Computed values

At the MS2 level, the (110) surface of C11b CuZr2 (9.0 Å slab) shows a work function of 3.92 eV.